First-principles data

RuO3(OH)(a) → RuO3(a) + OH(a) on the ruthenium (10-15) surface
functional: rev-vdW-DF2
length of the breaking Ru-O bond in the transition state: 2.69 Å
magnitude of the TS imaginary frequency with the slab atoms held fixed: 177 1/cm
net Bader charge of the adsorbate at the transition state: -1.96 e
ZPE difference between transition state and initial state: -0.04 eV

the reaction Ru(acac)2(CO)* → Ru(acac)(CO)* + acac* on Ru/Si-terminated CsCl-type RuSi(110), acac: acetylacetonate
functional: rev-vdW-DF2
length of the breaking Ru-O bond in the transition state: 2.54 Å
magnitude of the TS imaginary frequency with the slab atoms held fixed: 71 1/cm
net Bader charge of the adsorbate at the transition state: -1.44 e
ZPE difference between transition state and initial state: -0.06 eV